Computed values

HSE06 run on Fe₃Al₄ (C2/m, #12) finished: theoretical VBM–CBM gap = 0.0 eV
PBEsol run on KLaHfZrO₆ (Cm, #8) finished: electron effective mass = 0.57 mₑ
HSE06 run on Ti₄Pt₃NiGe₄ (P4̄m2, #115), As_{Ge} center (4-fold site), substitution level 1/16 (remark: doubtful: it includes the strain energy of another functional's geometry) finished: ΔE_sub = 0.4 eV
LDA run on FeCo3 (I4/mmm), neutral O interstitial, 32-atom cell finished: D(E) averaged from about 0.4 eV below to about 0.4 eV above E_F = 1.488 states/eV per atom, spin polarisation near the Fermi level = -2.78 %, maximum site-projected spin moment = 2.415 μ_B
HSE06 run on Ti₄MoSi₃ (Cmmm, #65), V_{Si}[0] center (next to 1 Mo, 3 Si and 8 Ti), 32-atom supercell, referenced to the pure elements (remark: doubtful: it includes the strain energy of another functional's geometry) finished: formation energy E_f = 2.3 eV
r2SCAN run on Sc₃Rh₂Al (P4/mmm, #123), Rh_{Sc}[0] center (next to 4 Al, 4 Rh and 6 Sc), 24-atom supercell finished: D(E) averaged from about 0.4 eV below to about 0.4 eV above E_F = 0.509 states/eV per atom
PBEsol+DMFT run on ilmenite-type ZnTiO₃ (R3̄, #148) finished: maximum dynamically screened moment of a d shell in the paramagnetic state = 0.046 μ_B, largest instantaneous d-electron local moment = 1.172 μ_B
r2SCAN run on CdSnAsSb (R3m, #160) finished: a-axis lattice constant = 4.477 Å, unit cell dimension c = 21.90 Å
BEEF-vdW run on Al₈PAs₅Sb₂ (Cm, #8), V_{Al}[0] center (site 3 of 8), 32-atom supercell, referenced to the pure elements (remark: doubtful: it includes the strain energy of another functional's geometry) finished: formation energy E_f = 3.7 eV
evGW0@PBEsol run on ordered GaSe₀.₅S₀.₅ (Pmn2₁, #31), ultrathin sheet, 1-layer-thick film finished: theoretical VBM–CBM gap = 3.9 eV
r2SCAN run on NbW₃ (P4₂/mmc, #131), W_{Nb}[0] center, 32-atom supercell finished: mean outward relaxation of the nearest neighbours around the defect = -0.011 Å, max. displacement of host atoms = 0.023 Å
r²SCAN+SOC run on Ti₂PBi (P6₃/mmc, #194) finished: D(E) averaged from about 0.2 eV below to about 0.2 eV above E_F = 0.400 states/eV per atom